| formula | symmetry | theory | shear modulus [GPa] | Young's modulus [GPa] |
|---|---|---|---|---|
| MnNi2Al3 | No. 164 | DFT-r2SCAN | 56 | 148 |